Calculated properties

cubic yttrium oxide, complex of an O vacancy and Si at the Y position (V_O–Si_Y), charge -1, on the Y site with 6 O at 2.25 to 2.33 Å, atom: Y with 5 O at 2.14 to 2.38 Å, 2.4 Å from the defect
functional: HSE06 ΔSCF on r2SCAN geometries
remark: such values missed their lab check, which had only other elements
ΔEB(Y 3d) relative to the same site in the perfect lattice: -0.48 eV
Y 3d core-level shift with respect to the site-averaged pristine bulk value: -0.51 eV

diamond (Fd-3m structure) in which arsenic substitutes for 1.56% of the carbon atoms (2.8×10²¹ impurities per cubic centimeter), periodic dopants in charge state q = 0, undoped lattice parameters from r2SCAN, w/o SOC
functional: LAK on r2SCAN geometries
remark: not checked against measurements; the Fermi level is uncertain
Fermi level relative to the conduction band minimum: 0.393 eV

amorphous Si28B6P4O75 (BPSG, 3 B : 2 P : 14 Si), reaction B-O + CH3OH → B-OCH3 + H-O of one molecule with one B-O bond, lowest-lying among such bonds considered
functional: PBE0-D3(BJ) on r2SCAN+rVV10 geometries
remark: the same calculation in r2SCAN+rVV10 missed its lab check on reaction energies; the glass is a bond-switching model
ΔE_rxn (vs. free molecule + empty glass, negative = favourable): -0.90 eV

lone Zr adatom on stepped Pd(111) at the B step (triangular microfacet)
functional: GGA-PBEsol
remark: the same calculation in r2SCAN+rVV10 missed its lab check on barriers; the adatom is metastable, as it's lower once it enters or rearranges the surface; the program warned about an electronic state
terrace hopping barrier, upper terrace: 0.118 eV
diffusion barrier for hopping along the lower step edge: 0.389 eV
step-down diffusion barrier via the hopping mechanism, relative to the upper-edge site: 1.214 eV
additional step-edge barrier for hopping down, taken as descent saddle energy minus terrace saddle energy: 1.200 eV
push-out barrier for step descent, from the upper edge: 0.002 eV
Schwoebel barrier for exchange at the step edge (descent saddle less terrace saddle): -0.012 eV

adsorbate-free amorphous InGaZnO4, band of the symmetric C-H stretch of CH3 bonded to Al (the higher in wavenumber of 2 such; one mode per cell) at the reacting site before the step AlMe2* → AlMe* + Me* (earlier: AlMe3 monomer dissociates at its bond to Me), cell area 1.2 nm²
functional: GGA-PBEsol
remark: one small patch, and a learned potential made the glass
mean internuclear distance r of the bonds taking part in the stretch: 1.105 Å

Pt adatom on Nb(110)
functional: RPBE
remark: the same calculation in r2SCAN+rVV10 missed its lab check on barriers
adatom migration barrier for hopping in the most favorable direction: 0.523 eV

3C-gallium phosphide, Mo at the Ga position (Mo_Ga), net spin moment: 2 μB for charge +1, 1 μB for charge 0
functional: r²SCAN
remark: this method missed its lab check
E(+/0) - E_VBM: 0.74 eV
donor ionization energy (+/0): 1.11 eV

reaction Rh(Cp)* + O* → Rh* + cyclo[CH(O)CHCHCHCH]* on Rh(211)
functional: harmonic transition-state theory on optB88-vdW//rev-vdW-DF2
remark: the same calculation in rev-vdW-DF2 missed its lab check on barriers; an adsorbate's ring lies on the surface, and has nearly left its metal; the saddle is only one stage's, and another may be higher; a much lower path may exist; DFT didn't follow the whole path
200 °C forward rate constant per site at unit coverages, log10(k/s⁻¹): -10.6
300 °C forward rate constant per site at unit coverages, log10(k/s⁻¹): -6.4
400 °C forward rate constant per site at unit coverages, log10(k/s⁻¹): -3.5

6-layer WS2 in AbA BcB CaC BcB AbA BcB stacking, stacking sequence read from the bottom up, capital letters denote anions
functional: r2SCAN+rVV10
remark: not checked against measurements
layer 6 contribution to the VBM (layers counted from the bottom): 2 %
CBM energy at 0.53 of the distance from Γ to K, referenced to the top-surface vacuum level: -4.073 eV
layer 1 contribution to the CBM (layers counted from the bottom): 5 %
layer 2 contribution to the CBM (layers counted from the bottom): 11 %
layer 3 contribution to the CBM (layers counted from the bottom): 15 %
layer 4 contribution to the CBM (layers counted from the bottom): 27 %

tantalum disilicide in P6222, #180, Be at the Si position (Be_Si), rich limits from the elemental reference phases or the onset of spontaneous vacancy formation, neglecting secondary compound phases
functional: PBEsol on r2SCAN geometries
remark: not checked against measurements
Be impurity formation energy in the Ta-rich limit, referenced to bulk Be: -0.23 eV
Be impurity formation energy in the Si-rich limit, referenced to bulk Be: 0.65 eV

amorphous SiO2 with one OH group per six Si atoms (Si36O75H6 model), reaction Si-O + CH3OH → Si-OCH3 + H-O of one molecule with one Si-O bond, average of 3 typical bonds
functional: r2SCAN+rVV10
remark: barely checked against measurements; the glass is a bond-switching model; probably about 0.2 eV too low, to judge by coupled cluster on molecules; at some sites it includes a lasting rearrangement of the glass; at some sites a higher saddle may lie on the way
barrier height ΔE‡ relative to the infinitely separated molecule and glass: 1.51 eV

non-crystalline In–Ga–Zn oxide with [In]:[Ga]:[Zn] = 2:3:1, Ga atom (bonded to 4 O; 3.08 Å from the defect) at an O vacancy holding one H (charge -1; as H on metal; the missing O was bonded to 1 In, 2 Ga and 1 Zn; nearest metals In at 1.6 Å, Ga at 2.0 Å, Ga at 2.1 Å, Zn at 2.7 Å and Ga at 3.5 Å)
functional: HSE06 on r2SCAN geometries
remark: such values missed their lab check; a learned potential made the glass; it may ionize in a larger cell; metals trap two of the electrons, and in HSE06 such forms are almost never as stable as charge +1
⁷¹Ga quadrupole coupling constant (C_Q): -14.1 MHz

rutile SnO2 in P42/mnm, Ga on Sn's site next to Ta on Sn's site, charge +1, spin 1/2, about Cs symmetry, nucleus: Ta with 6 O at 1.90 to 2.06 Å, part of the defect, 4.83 Å from the atom with the most spin
functional: DD-PBE0 on HSE06 geometries
net spin within the atom's Voronoi cell: 0.000 electrons

non-crystalline In-Ga oxide of metal composition In:Ga = 2:1, In atom (bonded to 5 O at 2.07 to 2.23 Å), pristine, quenched model 5
functional: r²SCAN
remark: such values missed their lab check, which had only other elements; a learned potential made the glass; the sign means little, as η is near 1
¹¹⁵In NMR quadrupolar coupling parameter C_Q: -194 MHz
electric field gradient asymmetry parameter: 0.98

interstitial Ag in amorphous La2Si2O7, q = 0, average of the lowest-energy sites of the cells
functional: r²SCAN
remark: not checked against measurements; a learned potential made the glass; the glass settled further in some cells
heat of solution relative to bulk Ag: 2.45 eV
solution energy relative to an isolated Ag atom: -0.42 eV

Al3Ir in P63/mmc, #194, rearranged defect that began as C on Al's site, relaxed from a start on the 4f Al site
functional: r2SCAN + defect scattering theory
remark: not checked against measurements; the lattice has imaginary phonons in one or more functionals; may not be converged with the cell's size; a host atom left its site as it relaxed; may depend on the cell's size; another form has nearly the same energy
Δρ0,avg/c in the dilute limit: 124 μΩ cm per at.%
a-axis residual resistivity per atomic percent in the dilute limit: 115 μΩ cm per at.%
Δρ0,c per at.% in the dilute limit: 141 μΩ cm per at.%

sapphire (alumina), complex of Mg at the Al position and Mg at the Al position (Mg_Al–Mg_Al), charge -1, spin 1/2, about C1 symmetry, nucleus: Mg with 6 O at 1.91 to 2.29 Å, part of the defect, 2.29 Å from the atom with the most spin
functional: PBEsol on HSE06 geometries
²⁵Mg NQCC: 7.08 MHz
net spin within the atom's Voronoi cell: 0.003 electrons

rock-salt lead selenide, Cl at the Se position (Cl_Se)
functional: DD-RSH-CAM
remark: a further charge may be stable; this method missed its lab check
highest stable charge state: 1 e
lowest stable charge state q: 0.00 e

GeS2 with an amorphous structure, reaction S-S + HBr → S-Br + H-S of one molecule with one S-S bond, at one 2.06 Å bond picked as typical, with the attacked S bonded to 2 S, and the leaving S to 1 S and 1 Ge at an angle of 96° to the bond
functional: PBE0-D3(BJ) on r2SCAN+rVV10 geometries
remark: a learned potential made the glass
calculated Eg (Γ point, unreacted cell without the molecule): 3.29 eV
calculated cell bandgap at the Γ point with the molecule adjacent, prior to reaction: 3.27 eV
calculated Γ-point band gap of the cell at the transition state: 2.62 eV
calculated HOMO–LUMO gap of the product cell at Γ: 3.20 eV

amorphous Ga-Zn oxide (Ga:Zn = 1:1), Zn atom (neighbours O at 1.93, 1.95 and 2.06 Å; H at 1.61 Å; nearest metal Zn at 2.58 Å; 1.61 Å from the defect) at an O vacancy holding two H (charge 0; as two H on metals; the missing O was bonded to 2 Ga and 1 Zn; nearest metals Ga at 1.7 Å, Ga at 2.9 Å, Ga at 3.1 Å, Zn at 3.6 Å and Ga at 3.7 Å)
functional: LAK ΔSCF on r2SCAN geometries
remark: not checked against measurements; a learned potential made the glass; includes a lasting rearrangement of the glass
Zn 2p core-level shift (CLS) from the mean Zn binding energy in the pristine film: -0.06 eV

hydroxylated monoclinic HfO2(-111), with 2.3 terminal OH and 2.3 bridging OH per nm², C atom (in C2H6In; bonded to 3 H and In; one of 2 alike) of the adsorbed product of the step O-H* + InMe3 → O-InMe2* + CH4, coverage 0.76 per nm²
functional: PBEsol ΔSCF on r2SCAN+rVV10 geometries
remark: its lab check passed, but had no case like this; the product may have lower forms
C 1s BE (vs. E_vac of the adsorbate-free surface, one-point calibration to experiment): 288.94 eV

CdTe in F-43m, in shear on (001) along [100], other stresses relaxed
functional: r²SCAN
remark: on a k-mesh that may miss the band edges
calculated band gap at 27.4% shear strain: 0.06 eV
calculated band gap at 28% shear strain: 0.08 eV

non-crystalline In–Ga–Zn oxide with [In]:[Ga]:[Zn] = 1:3:6, O atom (neighbours Ga at 1.90 Å (which has 5 O), Zn at 1.91 Å (3 O), Zn at 2.08 Å (5 O), In at 2.63 Å (7 O); 2.97 Å from the defect) at interstitial H (charge -1; as H on metal; nearest metals Zn at 1.6 Å, Zn at 1.8 Å, Ga at 2.5 Å, Zn at 3.1 Å and In at 3.2 Å)
functional: r²SCAN
remark: such values missed their lab check; a learned potential made the glass; usually not the lowest form at this charge
¹⁷O NMR quadrupolar coupling parameter C_Q: -4.20 MHz
electric field gradient asymmetry parameter: 0.81

hydrogen-terminated silicon (100)-(2×1) with one hydrogen atom at each end of every dimer, loss peak (mostly the Si-H stretch of SiH bonded to three Si) in the infrared difference spectrum (after less before, reacting groups only, field normal to the surface, 20 cm-1 line width) of the step Si-H* + Ir(acac)3 → Si-Ir(acac)2* + Hacac, cell area 1.2 nm²
functional: r2SCAN+rVV10
remark: the product may have lower forms
band position (harmonic approximation): 2162 cm⁻¹

dissociation of adsorbed Si2Cl6 into adsorbed SiCl2SiCl3 and Cl on the Br-covered, Si-terminated Mo3Si(110) surface (5.9 Br nm⁻²), surface cell area 1.35 nm²
functional: rev-vdW-DF2
remark: this method missed its lab check on clean surfaces' barriers; DFT didn't follow the whole path; it binds differently on the clean surface; the clean surface's value is doubtful
ΔETS relative to the clean surface (gas-phase reference for both): 1.47 eV

ferroelectric LiNbO3 in R3c, Pt on Li's site
functional: r2SCAN with HSE06 band edges
remark: a charge may not be stable; the carriers may be the host's own; a further charge may be stable
lowest stable charge state q: -2 e

intermediate in the aqueous oxidation of the Si-Ge bond of Si(GeH3)2(OH)-GeH3 (a cluster model of SiGe) by H2O2 with HCl, 3 further explicit waters, etchant at 1 mol/L, its parts already together, multistep oxidation; at this point: adduct
functional: B3LYP-D4/C-PCM
length of the Si–Ge bond to the leaving group: 2.405 Å

CuCl (110) surface, reaction Cu(PEt3)* + PEt3(g) → Cu(PEt3)2* at a top Cu atom (originally bonded to 3 Cl), 1.60 nm² surface cell
functional: rev-vdW-DF2//r2SCAN+rVV10
remark: not checked against measurements; the whole slab distorted, so it may not be the real surface
reaction energy for uptake of the ligand: -1.24 eV

Ir(hfac)(CO)2* → Ir(CF3C(O)CC(CF3)O)(CO)2* + H* step on an iridium(111) surface precovered with 6.2 CH3 per nm², 1.61 nm² cell, hfac: hexafluoroacetylacetonate
functional: rev-vdW-DF2
remark: this method missed its lab check on clean surfaces' barriers; the barrier may be too high, as the path starts above the reactants' lowest state
reaction barrier measured from the adsorbed reactant: 2.25 eV
transition-state energy referenced to the vapor-phase reactant: 0.47 eV
ΔETS relative to the clean surface (gas-phase reference for both): 2.26 eV

Si2Cl6 + bare wurtzite ZnO(10-10) system, molecularly adsorbed at 0.75 per nm²
functional: rev-vdW-DF2//r2SCAN+rVV10
remark: not checked against measurements; at best metastable, as a reacted form is lower in r2SCAN+rVV10
adsorption energy (negative if bound): -1.89 eV

P4̅m2 InAlP2 with Te at 1.4×10²¹ cm⁻³ on 6.25% of P sites, ordered alloy, neutral dopants in a periodic supercell, undoped r2SCAN lattice parameters, without SOC
functional: r²SCAN
remark: not checked against measurements
dopant-induced shift of the lowest CBM sublevel: -0.363 eV
unfolded spectral weight of the lowest component of the split conduction band minimum: 40 %
energy of the second-lowest split conduction-band-edge level in the doped crystal relative to the undoped edge: 0.063 eV
spectral weight of the second-lowest level of the split conduction band edge: 49 %
energy shift due to doping of the third-lowest-lying level of the split conduction band bottom: 0.269 eV
share of spectral weight in the third-lowest sublevel of the split CBM: 9 %

silver in Fm-3m, #225, N interstitial (N_i), in 1 bar NH3 + 1 bar H2, provided no compound precipitates
functional: PBEsol on rescaled r2SCAN geometries
remark: the same calculation in r2SCAN missed its lab check on heats of solution
log₁₀ solubility of N (N/host atomic ratio) at 100 °C: -50.0
log₁₀ solubility of N (N/host atomic ratio) at 400 °C: -27.0
log₁₀ solubility of N (N/host atomic ratio) at 800 °C: -16.1